{"compound": "gaseous Mo(C2Me2)(CO)4", "system": "name: (2-butyne)tetracarbonylmolybdenum", "method": "ωB97X-D3(BJ)", "shortest central atom–ligand distance d(Mo–C) [angstrom]": 1.999, "longest center-to-ligand Mo–C distance [angstrom]": 2.099, "min ∠C-Mo-C [°]": 85, "widest angle at molybdenum between two Mo–C bonds [°]": 166, "smallest C-Mo-C2Me2 angle [degrees]": 97, "largest C-Mo-C2Me2 angle [degrees]": 131}
{"compound": "hydroxyl-covered wurtzite ZnO(0001) (bridging OH coverage 5.6 nm⁻²)", "system": "reaction MoO2Cl2 → MoO2Cl* + Cl*, 1.08 nm² cell, gas at 10 Pa", "method": "transition-state theory on ωB97M-V//r2SCAN+rVV10", "remark": "r2SCAN+rVV10 missed its lab check on sticking probabilities; a higher saddle may lie on the way; a lower path may exist; includes a rearrangement of the surface; other bonds change too; the polar slab has an unscreened field", "Arrhenius activation energy E_a with the adsorbed state as initial state, T = 250 °C [eV]": 0.21, "log10 of the rate constant from the adsorbed state in s⁻¹ at 250 °C": 10.7, "log10(forward TOF / s⁻¹) at 250 °C, without the back reaction": 4.2}
{"compound": "bare (110) face of tungsten", "system": "(cyclopentadienyl)tris(dimethylamido)hafnium adsorbed on a full inhibitor layer of 1-hexyne (bound by BuCCH → C6H9* + ½ H2; 5.4 per nm²), less one molecule per cell,, 1.48 nm² cell", "method": "transition-state theory on optB88-vdW//r2SCAN+rVV10", "remark": "not checked against measurements; with estimated vibrations", "decadic logarithm of the molecular desorption rate constant in s⁻¹ at 150 °C": 10.7, "decadic logarithm of the molecular desorption rate constant in s⁻¹ at 250 °C": 12.3}
{"compound": "gaseous SiHF2Cl⁻", "system": "doublet, anion of: chlorodifluorosilane", "method": "ωB97X-D3(BJ)", "remark": "the ion is at best metastable", "zero-point energy E_ZP [eV]": 0.386, "lowest normal-mode frequency (harmonic) [1/cm]": 172, "highest harmonic vibrational frequency [1/cm]": 2120}
{"compound": "bixbyite In2O3", "system": "H interstitial, in its lowest form at each charge", "method": "DD-r2SCAN", "remark": "not checked against measurements", "relaxation volume in charge state +1 with the Fermi level at the valence band maximum [Å3]": 3.5, "relaxation volume at charge +1, Fermi level at the bottom of the conduction band [Å3]": 9.2, "minimum dE_f/dε over defect orientations for biaxial tensile strain in the (001) plane, q = +1, E_F at the VBM [meV/%]": -54, "upper bound over defect orientations of the formation energy change per unit tensile biaxial strain in the (001) plane, charge +1, Fermi level at VBM [meV/%]": -12, "minimum ∂E_form/∂ε over orientations, uniaxial tension along [110] with lateral relaxation, charge state +1, Fermi level at E_v [meV/%]": -19, "maximum strain derivative of the defect formation energy over orientations, uniaxial tension along [110], charge state +1, Fermi level at the VBM [meV/%]": 0}
{"compound": "3-atom Cu nucleus on an Al(111) substrate", "system": "lowest form found, unreacted with the surface", "method": "RPBE", "remark": "the same calculation in r2SCAN+rVV10 missed its lab check", "energy gain per atom on clustering of isolated adatoms (positive if clustering is favorable) [eV]": 0.29, "binding energy of one atom to the rest of the adsorbed cluster, relative to an isolated adatom (positive if bound) [eV]": 0.55, "formation energy per metal atom (reference: bulk metal) [eV]": 0.30, "cluster binding energy per atom with respect to atoms in vacuum (> 0 if bound) [eV]": 2.74}
{"compound": "gas-phase reaction Si(OCH3)3(CH2CH2CH3) + B(OH)(OSiH3)2 → Si(OCH3)2(CH2CH2CH3)(OB(OSiH3)2) + CH3OH", "system": "second reactant: a molecular model of boron's hydroxyl; surface modeled: silica", "method": "transition-state theory with Eckart tunneling on r2SCAN-D4//ωB97X-D3(BJ)", "remark": "not checked against measurements", "decadic logarithm of the reaction rate constant in cm³ per molecule per second at 100 °C in the high-pressure limit": -27.8, "decadic logarithm of the reaction rate constant in cm³ per molecule per second at 200 °C in the high-pressure limit": -25.5, "decadic logarithm of the reaction rate constant in cm³ per molecule per second at 300 °C in the high-pressure limit": -24.0, "decadic logarithm of the reaction rate constant in cm³ per molecule per second at 400 °C in the high-pressure limit": -22.9}
{"compound": "Al/Ta co-substituted rutile TiO2 (2 Al and 2 Ta per 8 f.u., each replacing one Ti)", "system": "lowest arrangement found, stress-free, space group Imma", "method": "DFT-PBEsol", "remark": "not checked against measurements", "frequency of the lowest optical mode at Γ in the 24-atom cell without LO-TO splitting [1/cm]": 54, "highest long-wavelength optical phonon frequency (24-atom cell, no longitudinal-transverse splitting) [1/cm]": 846}